{"compound": "gas-phase ion-pair formation e⁻ + SiF2(NHMe) → SiF2⁻ + NHMe⁺ (rearranged) + e⁻", "method": "CCSD(T)//ωB97X-D3(BJ)", "remark": "not checked against measurements", "0 K thermochemical limit for the reaction [eV]": 7.98}
{"compound": "gaseous InH", "method": "PBE0-D3(BJ)", "dipole moment μ [D]": 0.80, "HOMO level [eV]": -5.70, "computed HOMO-LUMO energy gap [eV]": 3.95, "ZPVE [kJ/mol]": 8.7, "standard absolute molar entropy, 298 K [J/(mol K)]": 208, "ω of the strongest IR band (harmonic) [cm⁻¹]": 1454}